Task: estimate the N12-SX result for ClO2Rb [Cmcm, No. 63] ((001) in-plane biaxial strain of -1%).
Answer: computed bandgap energy 4.37 eV

Q: What does HSE give for Au2PdSn4 [R-3m, No. 166]?
A: The computed bandgap energy is 0.00 eV.